According to PBEsol, an orthorhombic Ni2Si(010) slab (3.7 Å film) has an E_vac − EF of 4.90 eV. Experiment gives Ni2Si (Pnma) a work function of 4.94 eV.

At the PBEsol level, the point defect Sb_Si (site 2 of 2) in ordered Hf0.5Zr0.5SiO4 [No. 119] (25% Sb) shows a cell length a of 6.626 Å, a lattice parameter c of 6.176 Å, a mean dopant–neighbour distance over the 4 closest atoms of 1.987 Å and a relative change in volume per atom of 4.494 %.

According to PBEsol, the (0001) surface of Ga3NO3 [P63/m] (4.7 Å film) has an electron affinity of 4.68 eV.

According to optB88-vdW, B2 FeCo [No. 221] has a magnetization M of 2.25 μ_B/atom. Measurements on it find a saturation moment per atom of 2.4 μB (nearly complete atomic order).